cleavage of hydrogen from surface-bound SiHI, with SiI and H both staying adsorbed, on C54-TiSi$_2$(111) terminated by silicon
functional: harmonic transition-state theory on RPBE//rev-vdW-DF2
log10 k$_f$(200 °C) in s⁻¹: 8.0
log10 k$_f$(300 °C) in s⁻¹: 8.9
log10 k$_f$(400 °C) in s⁻¹: 9.5
log10 of the reverse rate coefficient in s⁻¹ per surface site at 300 °C, for unit coverages of the reacting species: 10.5

the gas-phase dissociative electron attachment e⁻ + PhSH → C6H5S⁻ (SMILES [S]c1ccccc1) + H, parent molecule: benzenethiol
functional: B2GP-PLYP-D3(BJ)//ωB97X-D3(BJ)
remark: not checked against measurements
thermodynamic threshold (T = 0 K): 1.01 eV

c-elemental silicon, Ta interstitial (Ta$_\text{i}$), charge +2, spin 3/2, about Td symmetry, nucleus: Si with 4 Si at 2.35 to 2.36 Å, 5.96 Å from the atom with the most spin, mean of 12 alike
functional: HSE06
remark: sensitive to the k-mesh; the isotropic part lacks core polarization
eigenvalue of A(²⁹Si) closest to zero: -1.85 MHz
²⁹Si A-tensor principal component of second-largest magnitude: -1.86 MHz
²⁹Si A-tensor eigenvalue of greatest magnitude: -2.82 MHz

wolfram (space group No. 229), free-standing [100] NW (diameter 1.27 nm), 25 atoms per repeat
functional: RPBE on rescaled r2SCAN geometries
DOS at E$_F$: 0.705 states/(eV atom)

(010)-oriented monoclinic ZrO$_2$ between two (001)-oriented TiN electrodes with O added at an areal density of 5.5 nm⁻², Zr atom (bonded to 6 O at 2.00 to 2.46 Å and 1 Cl at 2.47 Å; bonded to the added Cl; 3.4 Å into the monoclinic ZrO2(010) from the electrode's outer plane) at Cl on O's site (2.1 Å into the monoclinic ZrO2(010) from the electrode's outer plane) in a stack
functional: PBEsol ΔSCF on r2SCAN geometries
remark: atoms' shifts narrowly missed their lab check; one small model of the interface; without the defect, a final state screened by an electron from the metal, up to 1 eV under the poorly screened one; a final state screened by an electron from the metal, up to 1 eV under the poorly screened one
Zr 3d core-level shift relative to the same atom in the defect-free structure: -0.08 eV
initial-state part of the defect-induced Zr 3d BE shift (same atom, with vs. without the defect): -0.09 eV
final-state relaxation contribution to the Zr 3d BE shift vs. the same atom with no defect: 0.01 eV

a-In-Zn-O (cation ratio In:Zn = 1:1), O atom (bonded to 4 In at 2.15 to 2.27 Å), defect-free, quenched sample 1
functional: HSE06 on r2SCAN geometries
remark: such values missed their lab check; a learned potential made the glass
NQCC C_Q for ¹⁷O: -1.61 MHz

H-terminated Si(001)-(2×1), reaction Si2Cl6(g) + H* → SiCl3* + SiHCl3(g) (exchange with a surface group; the two bonds swap partners) at a surface Ge atom next to Si, 2.36 nm² cell
functional: rev-vdW-DF2//r2SCAN+rVV10
remark: not checked against measurements
reactant adsorption energy (negative if bound): -0.49 eV
reaction energy from separated reactants to separated products: -0.65 eV
energy of reaction with all products still adsorbed, relative to the isolated reactants: -0.97 eV
energy of desorption of the volatile reaction product: 0.33 eV

bulk GaF3 (space group R-3c), etch reaction GaF3(s) + HCOOH(g) → GaF2(HCOO)(g) + HF(g)
functional: ωB97M-V//r2SCAN+rVV10
remark: only r2SCAN+rVV10 has a lab check's verdict
overall reaction energy, normalised to the number of atoms removed: 2.31 eV